Calculated properties

compound; space group; method; result
TaW2Mo2C5; P3m1; SCAN; volume 11 A^3/atom
Pt₂B; Pnnm; AM05; DOS within ~0.2 eV of E_F 0.244 states/eV per atom